Calculated properties

compound & space group & system & functional & remark & result \\
\hline
Sn5Se3Te2 & R-3m & - & MACE-MPA-0 (machine-learned potential) & - & lowest ω_opt(Γ) (< 0 if imaginary) 24.05 cm-1 \\
tetragonal ordered Cd0.5Zn0.5S & P-4m2, #115 & - & DFT (PBEsol) & - & lowest ω_opt(Γ) (< 0 if imaginary) 44.45 cm-1; mean high-frequency relative permittivity 6.280; static refractive index n(0) averaged over directions 2.506 \\
LaSH & P-6m2 & - & r2SCAN meta-GGA & - & lowest ω_opt(Γ) (< 0 if imaginary) 200.9 cm-1 \\
tetragonal NbPt2Ni & I4/mmm, #139 & - & GAM & - & lowest ω_opt(Γ) (< 0 if imaginary) 124.8 cm-1 \\
monoclinic Cr3Nb7 & C2/m, #12 & - & DFT (PBEsol) & - & lowest ω_opt(Γ) (< 0 if imaginary) 105.1 cm-1 \\
tetragonal Ag2InBS4 & I-4, #82 & - & PET-OMAD-S (machine-learned potential) & - & lowest ω_opt(Γ) (< 0 if imaginary) 37.15 cm-1 \\
hexagonal La3Pt2AuIn3 & P-62m, #189 & - & SevenNet-l3i5 (machine-learned potential) & - & lowest ω_opt(Γ) (< 0 if imaginary) 51.19 cm-1 \\
rhombohedral AlB4N3As2 & R3m, #160 & - & GFN1-xTB (tight binding) & - & lowest ω_opt(Γ) (< 0 if imaginary) 80.48 cm-1 \\
Mn3CrCoGe3 & P6322 & - & MACE-MPA-0 (machine-learned potential) & - & lowest ω_opt(Γ) (< 0 if imaginary) 82.44 cm-1 \\
orthorhombic TiCoGa2 & Cmcm, #63 & - & PET-OMat-S (machine-learned potential) & - & lowest ω_opt(Γ) (< 0 if imaginary) 88.44 cm-1 \\
tetragonal Cr5Mo4Fe & P4/mmm, #123 & - & SevenNet-l3i5 (machine-learned potential) & - & lowest ω_opt(Γ) (< 0 if imaginary) 63.01 cm-1 \\
rhombohedral KLiTlSb & R3m, #160 & - & DFT (PBEsol) & - & lowest ω_opt(Γ) (< 0 if imaginary) 74.76 cm-1 \\
tetragonal ordered NbW0.2Mo0.8 & P4/mmm, #123 & - & PET-OMat-S (machine-learned potential) & - & lowest ω_opt(Γ) (< 0 if imaginary) 41.02 cm-1 \\
tetragonal ZnHf4In5 & P4/mmm, #123 & - & MACE-MPA-0 (machine-learned potential) & - & lowest ω_opt(Γ) (< 0 if imaginary) 17.69 cm-1 \\
monoclinic WSn3S5Se3 & Cm, #8 & - & SevenNet-0 (machine-learned potential) & - & lowest ω_opt(Γ) (< 0 if imaginary) 35.16 cm-1 \\
Ta4AlW5 & P4/mmm & - & DFT (PBEsol) & - & lowest ω_opt(Γ) (< 0 if imaginary) 47.89 cm-1 \\
tetragonal KSrBi & P4/nmm, #129 & - & DFT (PBEsol) & - & lowest ω_opt(Γ) (< 0 if imaginary) 28.04 cm-1; strong-absorption edge at α = 10 × 10⁴ cm⁻¹ 1.677 eV; reflectance R at λ = 589 nm 35.72 %; refractive index at 589 nm 3.672; Im(ñ) at 589 nm 1.012; refractive index at 193 nm 0.750 \\
C18Cl12 & C2/c & - & PET-MAD-S 1.6+D3(BJ) (machine-learned potential) & - & lowest ω_opt(Γ) (< 0 if imaginary) 26.29 cm-1 \\
hexagonal Mo3GaC2 & P63/mmc, #194 & - & DFT (PBEsol) & - & lowest ω_opt(Γ) (< 0 if imaginary) 54.18 cm-1 \\
rhombohedral SnSi5 & R32, #155 & - & GAM & - & lowest ω_opt(Γ) (< 0 if imaginary) 78.96 cm-1 \\
InMoN2 & Pmm2 & - & PET-MAD-S 1.6 (machine-learned potential) & doubtful: it relaxed to a cell whose proportions differ from the given one's by over 8% & lowest ω_opt(Γ) (< 0 if imaginary) -55.98 cm-1 \\
orthorhombic In2B2NAs3 & Amm2, #38 & - & DFT (PBEsol) & - & lowest ω_opt(Γ) (< 0 if imaginary) -167.6 cm-1 \\
tetragonal FePtPdMn & I-4m2, #119 & - & SevenNet-l3i5 (machine-learned potential) & not the ground state & lowest ω_opt(Γ) (< 0 if imaginary) 104.5 cm-1 \\
trigonal La2N3 & P-3m1, #164 & - & r2SCAN meta-GGA & - & lowest ω_opt(Γ) (< 0 if imaginary) 67.49 cm-1 \\
trigonal HgB2C8N8 & P-3m1, #164 & - & PET-MAD-S 1.6+D3(BJ) (machine-learned potential) & - & lowest ω_opt(Γ) (< 0 if imaginary) 20.68 cm-1 \\
hexagonal scandium phosphate & P6222, #180 & - & DFT (PBEsol) & - & lowest ω_opt(Γ) (< 0 if imaginary) -40.99 cm-1; mean high-frequency relative permittivity 2.581; static refractive index n(0) averaged over directions 1.606; Δn (ne − no) 0.020 \\
triclinic C7H9NO6S & P-1, #2 & at 1 GPa & rVV10 & - & lowest ω_opt(Γ) (< 0 if imaginary) 51.58 cm-1 \\
trigonal Ca6SO2I6 & P-31m, #162 & - & rVV10 & - & lowest ω_opt(Γ) (< 0 if imaginary) 31.70 cm-1 \\
kravtsovite (PdAg2S) & - & - & MACE-MPA-0 (machine-learned potential) & - & lowest ω_opt(Γ) (< 0 if imaginary) 30.68 cm-1 \\
TiMoCo & P3m1 & - & MACE-MPA-0 (machine-learned potential) & - & lowest ω_opt(Γ) (< 0 if imaginary) 22.13 cm-1 \\
orthorhombic TiCo3Pt5 & Imm2, #44 & - & EAM (force field) & - & lowest ω_opt(Γ) (< 0 if imaginary) 93.54 cm-1 \\
orthorhombic Pd3Au4 & Immm, #71 & - & EAM (force field) & - & lowest ω_opt(Γ) (< 0 if imaginary) 36.42 cm-1 \\